Computed values

With r²SCAN, we obtain for CaCoSn3 (space group I4mm) a ρλ figure of merit along the worst transport axis of 23.3 ×10⁻¹⁶ Ω m².